| crystal | space group | method | volume-specific absorption cross-section σ_abs/V of a small sphere in H₂O (400–700 nm) [μm²/μm³] | volume-specific absorption cross-section σ_abs/V of a small sphere in H₂O (700–1350 nm) [μm²/μm³] |
|---|---|---|---|---|
| Mg2Ir3PdSn4 | P-4m2 | r2SCAN | 19 | 5.4 |
| WRh4Pt4 | I4/mmm | r2SCAN | 7.2 | 2.3 |
| PdTe | Fm-3m | r2SCAN | 35 | 0.91 |
| CaCrNiP2 | I-4m2 | r2SCAN | 17 | 7.2 |